Calculations on CH3O adsorbed on Rh(111) (lateral cell area: 1.01 nm²) with rev-vdW-DF2 yield a work function Φ at 1.0 nm⁻² of 4.82 eV, a mean atoms-in-molecules (Bader) net charge per adsorbate at 1.0 per square nanometre of -0.40 e, a work function Φ at 3.0 nm⁻² of 3.93 eV, a mean atoms-in-molecules (Bader) net charge per adsorbate at 3.0 per square nanometre of -0.44 e, a work function Φ at 4.0 nm⁻² of 3.59 eV and a mean atoms-in-molecules (Bader) net charge per adsorbate at 4.0 per square nanometre of -0.45 e.

With ωB97M-V//r2SCAN+rVV10, we obtain for the reaction Hf* + 4 F* + 2 Hacnac(g) → Hf vacancy + HfF2(acnac)2(g) + 2 HF(g) (acnac = 4-iminopent-2-en-2-olate) at a top Hf atom (originally bonded to already come out onto the surface, 6.3 Å from its site, and has 6 F) on fluorinated m-HfO2(-111), F areal density 18.3 × 10¹⁴ cm⁻² (restructured surface, 1.31 nm² supercell) (remark: r2SCAN+rVV10 missed its lab check on which materials etch; the surface has many rebuilt forms, and lower ones may exist; the surface is metastable, as it has a lower form) a ΔE_rxn per atom removed (overall reaction) of 2.56 eV.

Calculations on the reaction iPrOH → OiPr* + H* (by O-H scission, opening one of the surface's Si-O bonds; iPrOH = isopropanol) on methylated amorphous SiO2 (a model of SiOCH), with 2.8 Si-CH3 and 1.4 OH per nm² (1.45 nm² cell) with rev-vdW-DF2//r2SCAN+rVV10 (remark: r2SCAN+rVV10 missed its lab check on barriers; one patch of a glass that a learned potential made; the slab may have a lower form) yield an activation barrier relative to the adsorbed state of 1.42 eV and a TS energy relative to separated reactants of 0.63 eV.

Calculations on the reaction Cu(acac)2* → Cu(CH3C(O)CHC(CH2)O)(acac)* + H* on Al-terminated θ-CuAl2(001) (acac: acetylacetonate) with RPBE//rev-vdW-DF2 (remark: this method puts whole depositions too far uphill; a bond is so stretched that an adsorbate may be little more than its pieces; the surface itself rearranges) yield a surface reaction energy ΔE, each adsorbate in its own cell of -0.52 eV.

With r2SCAN+rVV10, we obtain for wurtzite AlN with 8.33% Zn and 8.33% Hf on the cation sublattice (zero external stress, single Al40Zn4Hf4N48 SQS cell, concerted ferroelectric switching via layered hexagonal geometry) an average volume per cation in the transition-state structure of 20.49 Å³, a c/a ratio in the transition-state geometry of 1.276 and a theoretical band gap (at the transition state) of 2.79 eV.

With rev-vdW-DF2, we obtain for Co(CO)3(NO) adsorbed on bare Ir(111) (coverage 0.98 per nm², intact) (remark: at best metastable, as a reacted form is lower in r2SCAN+rVV10) a shortest bond length between an C atom of the adsorbate and an Ir atom of the surface of 1.93 angstrom.

With r2SCAN on r2SCAN+rVV10 geometries, we obtain for a free-standing θ-Al2O3(010) slab (C2/m) with 5 cation layers (Miller indices referred to a 11.8 × 2.9 × 5.6 Å cell, clean surface) (remark: not checked against measurements) an energy of the crystal that it was cut from relative to the bulk α (corundum, R-3c) phase of 54.6 meV per cation.

Calculations on the Ta-Cl complex formed by replacing two Cu atoms with one Ta and one Cl in Cu [Fm-3m] (108 atoms in the defect-free supercell) with RPBE on rescaled r2SCAN geometries (remark: the same calculation in r2SCAN missed its lab check on indium's pairs in Cu and Ag; the interaction reaches far, so further shells and periodic images may matter) yield an E_bind for the most energetically favourable geometry found (positive if bound) of 0.129 eV.